First-principles data

With rev-vdW-DF2, we obtain for CH₃ on CH₂CHCHCH₂-precovered Ru(0001) (2.0 CH₂CHCHCH₂/nm²) (in-plane cell area 1.02 nm²) (remark: this method missed its lab check on clean surfaces) an adsorption energy (negative if bound) of -2.27 eV and a change in adsorption energy from the clean surface (positive if weaker) of 0.22 eV.

Calculations on SiH(NMe2)3 adsorbed on GaN(0001), with NH2 on three in four of the top Ga atoms and NH3 on the rest (0.95 intact molecules per nm²) with HSE06-D3//r2SCAN+rVV10 (remark: not checked against measurements; the slab has an unscreened polarization field) yield an adsorption energy (negative if bound) of -0.67 eV.

With r2SCAN+rVV10//rev-vdW-DF2, we obtain for SiHCl₃/Rh(100) (remark: the same calculation in rev-vdW-DF2 missed its lab check; some starts fell apart, so it may be short-lived) an adsorption energy (negative if bound) of -0.87 eV and a formation energy (against HCl(g), SiH4(g) and H2(g)) of -3.41 eV.

Calculations on Ti(C₆H₆)₂ on the Si-terminated TiSi₂(111) slab (Strukturbericht C54, initial H adatom density 13.2 per nm²) (in-plane cell area 1.82 nm²) with r2SCAN+rVV10//rev-vdW-DF2 (remark: the same calculation in rev-vdW-DF2 missed its lab check on clean surfaces; the surface itself rearranges; the layer rearranges into a lower form than its reference; the layer has a lower arrangement that the search missed; the search may have missed a lower arrangement of the layer; may include a further rebuilding of the surface) yield an adsorption energy (negative if bound) of -0.79 eV.

Calculations on Al(CH3CH(CH2)CH3)2(iPr-amd) adsorbed on Al-terminated NiAl(100) (iPr-amd: N,N'-diisopropylacetamidinate) with RPBE//rev-vdW-DF2 (remark: the same calculation in rev-vdW-DF2 missed its lab check) yield an adsorption energy (negative if bound) of 1.07 eV and a formation energy (against Al(s), CH4(g), NH3(g) and H2(g)) of 14.88 eV.

With HSE06-D3//r2SCAN+rVV10, we obtain for EtCOOH adsorbed on bare monoclinic HfO2(-111) (0.76 intact molecules per nm²) (remark: at best metastable, as a reacted form is lower in r2SCAN+rVV10; a bond of the surface opens) an adsorption energy (negative if bound) of -2.07 eV.

With rev-vdW-DF2//r2SCAN+rVV10, we obtain for RuCp2 adsorbed on β-Si3N4(0001) with 6.0 Cl and 6.0 NH per nm² (0.67 intact molecules per nm²) (remark: not checked against measurements) an adsorption energy (negative if bound) of -0.37 eV.

Calculations on N2 adsorbed on bare rutile SnO2(110) (coverage 0.78 per nm², intact) with RPBE-D3//r2SCAN+rVV10 (remark: depends on the slab's thickness) yield an adsorption energy (negative if bound) of -0.24 eV.

Calculations on SiH₃Cl adsorbed on silicon-terminated RhSi(011) with the MnP structure (lattice axes b < a < c) and a precoverage of 12.6 Si per nm² (in-plane cell area 1.58 nm²) with RPBE//rev-vdW-DF2 (remark: the same calculation in rev-vdW-DF2 missed its lab check on clean surfaces; the search may have missed a lower arrangement of the layer) yield an adsorption energy (negative if bound) of 0.18 eV.

Calculations on iridium acetylacetonate Ir(acac)3 on iridium (211) precovered with hydrogen at 5.5 atoms/nm² (1.82 nm² cell, acac: acetylacetonate) with RPBE//rev-vdW-DF2 (remark: the same calculation in rev-vdW-DF2 missed its lab check on clean surfaces) yield an adsorption energy (negative if bound) of 1.12 eV and a change in adsorption energy from the clean surface (positive if weaker) of 1.46 eV.

With rev-vdW-DF2//r2SCAN+rVV10, we obtain for acetic acid adsorbed on bare rutile GeO2(110) (0.93 intact molecules per nm²) (remark: depends on the slab's thickness; at best metastable, as a reacted form is lower in r2SCAN+rVV10) an adsorption energy (negative if bound) of -1.31 eV.

With r2SCAN+rVV10//rev-vdW-DF2, we obtain for Al(CH₃)₃ adsorbed on the Al-terminated (001) face of θ-CuAl₂ after iodine preadsorption to 6.8 atoms per nm² (in-plane cell area 1.46 nm²) (remark: the same calculation in rev-vdW-DF2 missed its lab check on clean surfaces; the surface itself rearranges) an adsorption energy (negative if bound) of -0.55 eV.

With rev-vdW-DF2, we obtain for Si2Cl6 adsorbed on Si-terminated PtSi(011) (axes b < a < c) precovered with 3.8 CH3 per nm² (1.58 nm² cell) (remark: this method missed its lab check on clean surfaces) an adsorption energy (negative if bound) of -0.58 eV and a change in adsorption energy from the clean surface (positive if weaker) of -0.08 eV.

With optB88-vdW//rev-vdW-DF2, we obtain for adsorbed CH₃ on tetragonal WSi₂(112) (Si termination, 6.4 Br/nm² preadsorbed) (in-plane cell area 1.24 nm²) (remark: the same calculation in rev-vdW-DF2 missed its lab check on clean surfaces; the surface itself rearranges; the layer rearranges into a higher form than its reference, and a lower one may exist; the layer has a lower arrangement that the search missed) an adsorption energy (negative if bound) of -2.03 eV and a change in adsorption energy from the clean surface (positive if weaker) of 0.85 eV.

Calculations on EtOH adsorbed on graphite(0001) (0.77 intact molecules per nm²) with RPBE-D3//r2SCAN+rVV10 yield an adsorption energy (negative if bound) of -0.32 eV.

Calculations on adsorbed N₂H₄ on Mo(321) (cyclopentadienyl precoverage 2.4 nm⁻²) (in-plane cell area 1.67 nm²) with r2SCAN+rVV10//rev-vdW-DF2 (remark: the same calculation in rev-vdW-DF2 missed its lab check on clean surfaces; the layer has a lower arrangement that the search missed) yield an adsorption energy (negative if bound) of -1.65 eV.